Computed values

crystal & space group & case & method & largest displacement of a host atom [angstrom] \\
\hline
CaPt3Al2 & P6/mmm & neutral Ca interstitial, 36-atom cell & DFT-r2SCAN & 1.137 \\
La2Al2Ge & Cmcm & neutral Ge interstitial, 30-atom cell & DFT-r2SCAN & 1.429 \\
ordered PbHf$_{0.5}$Ti$_{0.5}$O$_{3}$ & Cm, monoclinic & neutral missing O atom (site 1 of 4), 30 atoms/cell & DFT-r2SCAN & 0.458 \\
ordered Sr$_{0.5}$Ca$_{0.5}$TiN$_{2}$ & P4mm, tetragonal & neutral native Sr interstitial, 32 atoms/cell & DFT-r2SCAN & 2.154 \\
ordered Cs$_{0.5}$Rb$_{0.5}$NaSe & P4mm, tetragonal & neutral native Na interstitial, 24 atoms/cell & DFT-r2SCAN & 0.422 \\
La$_{6}$CN$_{2}$O$_{3}$ & C2/m, monoclinic & neutral native La interstitial, 36 atoms/cell & DFT-r2SCAN & 0.552 \\
Y$_{3}$RhPd$_{2}$InSn$_{2}$ & Cm, monoclinic & neutral native Pd interstitial, 27 atoms/cell & DFT-r2SCAN & 0.563 \\
Ba$_{2}$MgP$_{2}$ & Ibam, orthorhombic & neutral interstitial Li atom, 30 atoms/cell & DFT-r2SCAN & 0.336 \\
In$_{4}$BSb$_{5}$ & Cm, monoclinic & neutral missing Sb atom (next to 1 B), 30 atoms/cell & DFT-r2SCAN & 1.082 \\
La4Zn3Bi8 & Fmm2 & neutral O interstitial, 30-atom cell & DFT-PBEsol & 0.841 \\
Ca6MoO8 & Fm-3m & neutral H interstitial, 30-atom cell & DFT-PBEsol & 0.378 \\
Pd$_{9}$Au$_{2}$Ag & P4/mmm, tetragonal & neutral interstitial N atom, 24 atoms/cell & DFT-r2SCAN & 0.197 \\
La4InGe & P21/m & neutral La interstitial, 24-atom cell & DFT-r2SCAN & 1.011 \\
W5Mo7 & P2/m & neutral C interstitial, 24-atom cell & DFT-r2SCAN & 0.360 \\
Sc$_{4}$Sb$_{3}$Se & Cmmm, orthorhombic & neutral native Sc interstitial, 32 atoms/cell & DFT-r2SCAN & 1.108 \\
MgZr$_{2}$Mo & P4/mmm, tetragonal & neutral interstitial H atom, 32 atoms/cell & DFT-r2SCAN & 0.073 \\